formula & space group & theory & theoretical electronic band gap [eV] \\
\hline
rhombohedral ZnAlPS & R3m, rhombohedral & r²SCANh & 3.08 \\
orthorhombic Cu6Au5Si & Immm, orthorhombic & r2SCAN & 0.00 \\